At the RPBE on r2SCAN geometries level, W-site Mo in amorphous W2C (site average) (remark: not checked against measurements; a learned potential made the glass) shows an energy of substitution with Mo and W chemical potentials taken from the bulk elements of -0.29 eV.
According to RPBE on rescaled rev-vdW-DF2 geometries, Si replacing one Ni atom in the topmost atomic layer of the Ni-terminated (100) surface of δ-Ni2Si (axes chosen so that b < a < c) (remark: the same calculation in rev-vdW-DF2 missed its lab check on pure metals; the clean slab may be magnetic) has a substitution energy ΔE_sub (Si source: solid Si, Ni sink: bulk ferromagnetic Ni) of 0.02 eV.
At the BEEF-vdW on rescaled rev-vdW-DF2 geometries level, the MnP-type RhSi(011) slab with one Ga-for-Si substitution 4.2 Å from its Si-terminated surface (axes chosen so that b < a < c) (remark: the same calculation in rev-vdW-DF2 missed its lab check on pure metals) shows a ΔE_sub (Ga from GaH3(g) − 3/2 H2(g), Si to Si(s)) of -0.67 eV.
At the r2SCAN+rVV10 on rescaled rev-vdW-DF2 geometries level, S in place of one Si atom 3.1 Å below the Si-terminated C54-TiSi2(111) surface (axes a < b < c) (remark: the same calculation in rev-vdW-DF2 missed its lab check on pure metals; the clean surface is partly reconstructed) shows a formation energy of substitutional S on the Si site relative to H2S(g) − H2(g) and Si(s) of 0.10 eV and an energy of segregation from the corresponding site 4.4 Å deep to this site (negative if favorable) of 0.02 eV.
At the rev-vdW-DF2 level, substitutional Ga at a site 3.6 Å below the Cu(100) surface (remark: this method missed its lab check on pure metals) shows a ΔE_sub (Ga from GaH3(g) − 3/2 H2(g), Cu to Cu(s)) of -1.86 eV and an energy of segregation from the corresponding site 5.4 Å deep to this site (negative if favorable) of 0.01 eV.
According to rev-vdW-DF2, Sb in place of one Mo atom 5.0 Å below the Si-terminated tetragonal MoSi2(112) surface (remark: this method missed its lab check on pure metals) has a ΔE_sub (Sb from SbH3(g) − 3/2 H2(g), Mo to Mo(s)) of 3.99 eV.
At the rev-vdW-DF2 level, substitutional S at a top-layer Al site of the Al/Sc-terminated Al3Sc(111) surface (remark: this method missed its lab check on pure metals; metastable, as the impurity lies lower away from the site) shows a formation energy of substitutional S on the Al site relative to H2S(g) − H2(g) and Al(s) of -1.22 eV and an energy of segregation from the corresponding site 4.9 Å deep to this site (negative if favorable) of -1.18 eV.
At the PBEsol on r2SCAN geometries level, Ta-site Ir in amorphous Cu50Ta50 (site average) (remark: not checked against measurements; a learned potential made the glass; only 2 sites gave a value) shows an energy of substitution with Ir and Ta chemical potentials taken from the bulk elements of -0.95 eV.
At the BEEF-vdW on rescaled rev-vdW-DF2 geometries level, Mo in place of one Pd atom in the top plane of the Pd(100) surface (remark: the same calculation in rev-vdW-DF2 missed its lab check on pure metals) shows a reaction energy ΔE for host + Mo(s) → Mo-substituted host + Pd(s) of -0.07 eV and an energy of segregation from the corresponding site 3.9 Å deep to this site (negative if favorable) of 1.00 eV.
According to rev-vdW-DF2, substitutional P at a site 2.2 Å below the Rh(111) surface (remark: this method missed its lab check on pure metals) has a ΔE_sub (P from PH3(g) − 3/2 H2(g), Rh to Rh(s)) of -0.67 eV and an energy of segregation from the corresponding site 4.3 Å deep to this site (negative if favorable) of -0.31 eV.
According to BEEF-vdW on rescaled rev-vdW-DF2 geometries, ferromagnetic Ni(100) with one Ni atom at a depth of 5.2 Å replaced by Cl (remark: the same calculation in rev-vdW-DF2 missed its lab check on pure metals) has a ΔE_sub for μ(Cl) = E(HCl gas) − ½ E(H2 gas) and μ(Ni) = E(FM solid Ni) of 3.04 eV.
At the BEEF-vdW on rescaled rev-vdW-DF2 geometries level, one oxygen atom incorporated on the silicon sublattice of NiSi at 3.3 Å below the Ni/Si-terminated (010) face (c > a > b cell setting, O does not stay on the site when relaxed) (remark: the same calculation in rev-vdW-DF2 missed its lab check on pure metals) shows a formation energy of substitutional O on the Si site relative to H2O(g) − H2(g) and Si(s) of 2.90 eV and an energy of segregation from the corresponding site 5.0 Å deep to this site (negative if favorable) of -0.10 eV.